Calculated properties

optB88-vdW//rev-vdW-DF2 gives AlH(CH3)2 adsorbed at Al/Ni-terminated NiAl(110) with 3.0 nm⁻² of pre-adsorbed Me-amd (1.64 nm² cell, Me-amd: N,N'-dimethylacetamidinate) (remark: the same calculation in rev-vdW-DF2 missed its lab check on clean surfaces) an Ead (negative = bound) of -0.90 eV.
r2SCAN+rVV10 predicts that a C atom (in a molecule with no bond to the surface; bonded to 2 H, C and S) of intact adsorbed HexSH on 1 ML H(fcc)/Ru(0001) (adsorbed at an areal density of 0.99/nm²) has a d_C-H of 1.09 Å, a d_C-C of 1.52 Å, a d_C-S of 1.82 Å and a vertical distance above the highest heavy atom of the adsorbate-free surface of 4.0 Å.
HSE06 on r2SCAN geometries gives interstitially incorporated Mo in amorphous Al2SiO5 (charge: +2, configurational average over supercells) (remark: not checked against measurements; a learned potential made the glass; a lower path may be missing) a migration energy barrier to a distance of 10 Å, referenced to the lowest site of 2.55 eV.
r²SCAN predicts that an O vacancy near the interface of amorphous La2O3 on amorphous SiO2 (3.1 Å into the amorphous La2O3 from interface 1, at a site bonded to 4 La) (remark: one site in one model; shallow levels aren't counted; a charge may be bound only by the small cell; a lower structure may be missing) has a lowest-formation-energy charge state with the Fermi level at the valence band edge of amorphous La2O3 of 2 e and a stable defect charge for the Fermi level at the bottom of the conduction band of amorphous La2O3 of -1 e.
rev-vdW-DF2 gives an ordered monolayer of the alkyne C14H26 (Si-H* + R-C≡CH → Si-CH=CHR*, R = dodecyl) on H–Si(110) (one H on each surface Si) (4.79 molecules/nm², 2 per cell) (remark: not checked against measurements) a SAM formation energy per molecule vs the unfunctionalized surface and gas-phase precursor (negative if exothermic) of -2.92 eV and an areal reaction energy ΔE/A (uncoated surface and gas as reference, ΔE < 0 favorable) of -14.0 eV/nm².
rev-vdW-DF2 predicts that CH2CH2I/Ir(111) precovered with hfac at a density of 1.9 nm⁻² (1.61 nm² cell, hfac: hexafluoroacetylacetonate) has a d_min(C–Ir), adsorbate C to surface Ir of 2.15 Å, a d_min(I–Ir), adsorbate I to surface Ir of 2.70 Å, a longest C-H bond length in the adsorbate of 1.11 Å, an intramolecular C–C bond length of the adsorbed species of 1.48 Å and an adsorbate C–I bond length of 2.28 Å.
LAK on r2SCAN geometries predicts that an In atom (bonded to 5 O at 2.04 to 2.26 Å) in amorphous oxide of In and Zn in the atomic ratio 2:1 (undefected host, quenched structure no. 5) (remark: such values missed their lab check, which had only other elements; a learned potential made the glass) has a quadrupole coupling constant C_Q of ¹¹⁵In of 114 MHz.
LAK on r2SCAN geometries gives a Zn atom (bonded to 5 O at 1.92 to 2.40 Å) in a-InGaZnO (In:Ga:Zn = 2:1:3) (undefected host, quenched structure no. 6) (remark: such values missed their lab check; a learned potential made the glass; the sign means little, as η is near 1) a nuclear quadrupole coupling constant C_Q of ⁶⁷Zn of -21.9 MHz.
HSE06 on r2SCAN geometries gives Tl-doped 4H-SiC (P6₃mc, 1.3×10²¹ cm⁻³, 2.78% of Si sites substituted) (charge-neutral periodic doping, hexagonal site bonded to 4 carbon atoms, cell fixed to the undoped r2SCAN lattice, dopant site symmetry 3m, no spin-orbit interaction) (remark: not checked against measurements; another form is close in energy, and other methods may prefer it) a conduction-band shift ΔEc relative to the undoped crystal, aligned at the host cores of 0.106 eV, a CBM spectral weight of 95 %, a projection of the CBM state onto Tl of 1.4 % and a conduction band edge spin splitting (minority minus majority) of 0.012 eV.
r2SCAN-D4 on a saddle from the learned potential OrbMol-v2 predicts that the gas-phase protolysis Ir(cod)Cp + HCl → Ir(cod)Cl + CpH (cod: 1,5-cyclooctadiene) (remark: not checked against measurements; DFT didn't confirm this saddle) has a saddle-point electronic energy on the singlet PES relative to the reactant asymptote of 58.5 kJ/mol.
r²SCAN gives interstitially incorporated Hf in amorphous Ru72B28 (atom relaxed after insertion at the largest voids, unweighted mean over sites) (remark: not checked against measurements; a learned potential made the glass) an incorporation energy with respect to bulk Hf of -0.73 eV and a saddle-point solution energy of the lowest-barrier hop vs. bulk Hf of 1.16 eV.
harmonic transition-state theory on rev-vdW-DF2 gives the dissociation of adsorbed CH2CHCH into adsorbed CH2CCH and H on Al(CH3)-precovered Al/Rh-terminated RhAl(110) (5.9 Al(CH3)/nm²) (slab cell with a surface area of 1.01 nm²) (remark: this method missed its lab check on clean surfaces' barriers; the layer rearranges into a higher form than its reference, and a lower one may exist; an adsorbed state may be short-lived; the barrier may be far too high, as the path may not begin at the reactant's lowest pose; only an estimate, as no saddle converged) a 200 °C forward rate constant, log10(k/s⁻¹) of 2.4, a 300 °C forward rate constant, log10(k/s⁻¹) of 4.3 and a 400 °C forward rate constant, log10(k/s⁻¹) of 5.6.
rev-vdW-DF2 gives RhCl(PF3)2* + Al(CH3)2* → Al(CH3)2Cl* + Rh(PF3)2* on Rh(100) (remark: this method puts whole depositions too far uphill; a bond is so stretched that an adsorbate may be little more than its pieces; a ligand is bound by another atom than usual) a ΔE_rxn (species adsorbed separately) of -0.12 eV.
ωB97M-V/C-PCM//B3LYP-D4 predicts that oxidative attack of ClO⁻ on the Ge–H bond of the germanium model cluster GeH2(GeH3)-H in water (extra explicit H2O: 3, etchant: 1 mol/L, mechanism: one-step oxidation) (remark: this method missed its lab check; B3LYP-D4 and ωB97M-V disagree, so the saddle may be misplaced; only the oxidant's O transfer was searched, and its Cl transfer may be much faster; ωB97M-V's barriers for Ge and SiGe are far above those from measured etch rates) has a Δ‡G at 25 °C (greatest increase from the reactants or any preceding local minimum) of 141.3 kJ/mol and a log10 k (Eyring, per bond, k in s⁻¹, 25 °C, 1 M etchant) of -12.0.
rev-vdW-DF2 on r2SCAN+rVV10 geometries gives single Zr atom on freestanding 1T-SnS2 monolayer with one S vacancy in the top S layer (remark: the same calculation in r2SCAN+rVV10 missed its lab check; a lower state that displaces an atom of the sheet isn't counted) a most favorable site energy, adatom on the perfect sheet as reference of -2.19 eV.
r2SCAN-D4/SMD//B3LYP-D4 gives Si–O bond cleavage in Si(OH)2F-OSiH3 (a cluster model of SiO2) by H3PO4 together with H3O⁺ in aqueous solution (associative route in 1 M pre-associated etchant with 3 extra explicit solvent waters) (remark: this method missed its lab check) a Δ‡G at 25 °C (greatest increase from the reactants or any preceding local minimum) of 66.4 kJ/mol and a base-10 logarithm of the per-bond Eyring rate in s⁻¹ at 25 °C and a pre-associated etchant concentration of 1 mol L⁻¹ of 1.2.
B3LYP-D4/C-PCM predicts that the intermediate in the aqueous cleavage of the Si-N bond of Si(OPO(OH)2)(OH)2-NHSiH3 (a cluster model of nitride in phosphoric acid) by H3PO4 with H3O⁺ (3 further explicit waters, etchant at 1 mol/L, its parts already together, associative path; at this point: adduct) has a Si–N distance to the leaving group of 1.973 Å.
PBEsol on HSE06 geometries predicts that a complex of interstitial O and interstitial O in o-HfO2 [Pca21] (charge -1, spin 1/2, about C1 symmetry, nucleus: Hf with 9 O at 2.03 to 2.85 Å, 2.08 Å from the atom with the most spin) (remark: this charge is never the stable one; the electron may be partly the host's own; the isotropic part lacks core polarization) has a Hf-177 isotropic HFCC of -19.9 MHz and a dipolar ¹⁷⁷Hf hyperfine coupling constant T (A∥ = a_iso + 2T) of 0.87 MHz.
HSE06 on r2SCAN geometries gives an O atom (bonded to 2 In and 1 Zn; 2.31 Å from the defect) at an O vacancy holding one H (charge +1; as H on metal; the missing O was bonded to 2 In and 2 Zn; nearest metals Zn at 1.5 Å, In at 2.2 Å, In at 2.3 Å, Zn at 2.3 Å and Zn at 3.4 Å) in a-InGaZnO (In:Ga:Zn = 3:1:1) (remark: such values missed their lab check; a learned potential made the glass) a C_Q(¹⁷O) of 5.36 MHz.
r2SCAN+rVV10 gives Lu on W's site in free-standing monolayer 2H-WS2 (remark: a further charge may be stable) a ground-state charge for electron chemical potential at midgap of -1 e.
TASK on r2SCAN+rVV10 geometries predicts that a short-circuited MoSi2(110)/wurtzite Al0.86Sc0.14N(0001)/MoSi2(110) capacitor (8 cation planes thick, ordered alloy with zigzag chains of the rarer cation, tetragonal MoSi2 strained to fit the film, abrupt single-domain model) (remark: not checked against measurements; the electrode is strained by up to 7.5%; an electrode reconstructed) has an electric field across the film thickness (negative when opposing the polarisation) of 1.7 MV/cm.
PBEsol gives a single zirconium adatom at an A-type step, with its square microfacet, on Pt(111) (remark: the same calculation in r2SCAN+rVV10 missed its lab check on barriers; the adatom is metastable, as it's lower once it enters or rearranges the surface) a hopping activation energy on the upper side of the step, on the terrace of 0.171 eV, a diffusion barrier for hopping along the lower step edge of 0.767 eV, a step-descent barrier by hopping, from the upper step edge of 0.976 eV, an EES (hopping), descent saddle relative to terrace saddle of 0.835 eV, a push-out barrier for step descent, from the upper edge of 0.120 eV and an ESB for descent by exchange (descent transition state relative to terrace transition state) of -0.021 eV.
ωB97M-V//ωB97X-D3(BJ) gives the gas-phase ligand exchange InH2(CH3) + AlH3 → InH3 + AlH2(CH3) (remark: not checked against measurements) a molar reaction enthalpy ΔrH at T = 298 K of -25.5 kJ/mol, a ΔrG(100 °C, 1 bar) of -25.2 kJ/mol, a ΔrG(200 °C, 1 bar) of -25.1 kJ/mol, a ΔrG(300 °C, 1 bar) of -25.0 kJ/mol and a ΔrG(400 °C, 1 bar) of -25.0 kJ/mol.
LAK on r2SCAN geometries gives an O atom (bonded to 3 Ga; 2.41 Å from the defect) at an O vacancy (charge 0; the missing O was bonded to 3 Ga; nearest metals Ga at 1.4 Å, Ga at 1.8 Å, Ga at 2.2 Å, Ga at 2.8 Å and Ga at 3.0 Å) in amorphous Ga2O3 (remark: such values missed their lab check; a learned potential made the glass) a C_Q(¹⁷O) of 4.47 MHz.
r2SCAN on HSE06 geometries gives Re on the Ga site in monoclinic InGaZnO4 [P2/m] (Ga and Zn ordered in rows, charge +2, spin 1, about Cs symmetry, nucleus: In with 6 O at 2.13 to 2.25 Å, 3.69 Å from the atom with the most spin, mean of 2 alike) a net unpaired spin inside the atomic Voronoi polyhedron of 0.006 electrons.
r2SCAN with semicore states predicts that an O atom (bonded to 2 In, 1 Ga and 1 Zn at 1.93 to 2.21 Å) in a-InGaZnO (In:Ga:Zn = 3:2:1) (undefected host, quenched structure no. 5) (remark: such values missed their lab check; a learned potential made the glass) has a C_Q(¹⁷O) of 2.79 MHz.
ωB97X-D3(BJ) predicts that the gas-phase oxidative addition IrH(PF3)3 + HI → IrH2I(PF3)3 has a ΔSr(T = 298 K, P = 1 bar) of -169.2 J/(mol K) and a reaction zero-point energy change ΔE_ZPE of 14.2 kJ/mol.
r²SCAN predicts that a V_O–2H complex near the Al2SiO5/GaN(0001) interface (0.8 Å into amorphous Al2SiO5 from interface 1 (Ga face, (0001), of GaN)) (remark: one site in one model; a lower structure may be missing; not checked against measurements) has a binding energy (positive if bound) relative to 2 separate atoms of interstitial H 2.8 Å into the amorphous Al2SiO5 (Fermi level at mid-gap of GaN) of -1.24 eV.
RPBE//r2SCAN+rVV10 gives the etch reaction MgO(s) + 2 CH3SH(g) → Mg(SCH3)2(g) + H2O(g) of MgO bulk phase [Fm-3m] (remark: only r2SCAN+rVV10 has a lab check's verdict) an overall reaction energy per atom removed of 2.29 eV.
LAK on r2SCAN geometries predicts that a Ga atom (bonded to 5 O at 1.82 to 2.22 Å) in a-InGaZnO (In:Ga:Zn = 2:1:2) (undefected host, quenched structure no. 6) (remark: such values missed their lab check; a learned potential made the glass) has a NQCC C_Q for Ga-71 of 35.2 MHz.
HISS predicts that a Si vacancy near the SiO2 interface on both polar faces of 4H-SiC (model 3) (5.8 Å into the 4H-SiC from interface 1, the Si face, (0001), of 4H-SiC against SiO2, at a site bonded to 4 C, Fermi level at the VBM of 4H-SiC, against Si) (remark: one site in one model; not checked against measurements) has an E_f (q = -1) of 9.99 eV, an E_f (q = -2) of 12.92 eV, an E_f (q = -3) of 16.25 eV and an E_f (q = -4) of 20.27 eV.
r2SCAN on HSE06 geometries predicts that a S-vacancy complex in cubic diamond (C) (spin-1/2 defect with charge -1 in a roughly D3d configuration) has an integrated spin density summed over all C sites of 0.83 electrons and an integrated spin density summed over all S sites of 0.17 electrons.